DFT results

| compound | symmetry | case | method | remark | result |
|---|---|---|---|---|---|
| tetragonal Ba₂La₄As₃N₂(101) surface | I4/mmm, No. 139 | 14.3 Å film | HISS | - | work function φ 1.65 eV |
| Cd6S2Se3Te | P3m1 | neutral Cd vacancy (site 6 of 6), 48-atom cell | HSE | doubtful | calculated widest band gap in the vicinity of the Fermi level 1.199 eV |
| tetragonal Ta₂VMo₃(110) surface | P4/mmm, No. 123 | 8.9 Å film | r2SCAN+SOC | - | density of states within about 0.2 eV of the Fermi energy 0.846 states/eV per atom |
| tetragonal V₂FeNi₃Zn₆ | I4mm, No. 107 | - | SevenNet-l3i5 (machine-learned potential) | - | bulk modulus K 146 GPa |
| triclinic AgCu₁₉ | P1̄, No. 2 | Ni incorporated on the Cu sublattice (NiCu) (site 9 of 10), 1 in 38 | MS1 | - | density of states within about 0.4 eV of the Fermi energy 0.313 states/eV per atom |
| rhombohedral Cd₄HgSTe₄ | R3m, No. 160 | - | PET-OMAD-S (machine-learned potential) | - | C44 11.58 GPa; Poisson's ratio (Voigt–Reuss–Hill average) 0.356; longitudinal sound speed in the polycrystalline material 3.147 km/s; transverse elastic wave velocity in the polycrystal 1.488 km/s; Debye temperature (elastic) 156.5 K |
| monoclinic Pt₄Ni₅(110) surface | C2/m, No. 12 | 6.7 Å film | r²SCAN | - | magnetic moment 0.73 μ_B/atom |
| rhombohedral CdSn₃Se₄(101̄0) surface | R3̄m, No. 166 | 6.0 Å film | r²SCAN | - | ionisation energy 4.80 eV |
| monoclinic ZrFe₅Ga₇ | Cm, No. 8 | neutral Zr on the Fe site (ZrFe) (next to 4 Fe and 6 Ga), 26-atom cell, from the pure elements | r²SCAN | - | E_form 0.82 eV |
| hexagonal Y₈Ni | P6̄2m, No. 189 | - | N12 | - | density of states within about 0.4 eV of the Fermi energy 1.227 states/eV per atom |
| Heusler NbCo₂Al(110) surface | Fm3̄m, No. 225 | 4.2 Å film | GGA-PBEsol | - | magnetic moment 0.00 μ_B/atom |
| orthorhombic MnFe₃Co₂(010) surface | Cmmm, No. 65 | 6.0 Å film | r²SCAN | - | density of states within about 0.2 eV of the Fermi energy 0.813 states/eV per atom; spin polarisation of the electronic states near the Fermi level -59.77 %; largest local magnetic moment (spin contribution) 3.243 Bohr magnetons |
| hexagonal RhPdAs(101̄0) surface | P6̄2m, No. 189 | 16.7 Å film | r²SCAN | - | surface formation energy 1.47 J/m^2 |
| CsKPdH2 | I4mm | (110) surface, 9.0 Å film | TPSS | - | calculated bandgap 1.40 eV |
| cubic Nb₃Rh | Pm3̄n, No. 223 | - | TM | - | density of states within about 0.4 eV of the Fermi energy 0.902 states/eV per atom |
| orthorhombic strontium metasilicate (SrSiO₃) | Pna2₁, No. 33 | (010) surface, 5.6 Å film | r2SCAN+D3(BJ)-ATM | - | ionisation energy 5.43 eV |